At the PBEsol level, Zr₂FeIn₃ (space group P6₃/mmc) (on the lattice of Zr2FeAl3) shows a bulk modulus K of 244 GPa.

According to PBEsol, CdAl₂Te₄ (space group P4̄2m) has a bulk modulus K of 33 GPa.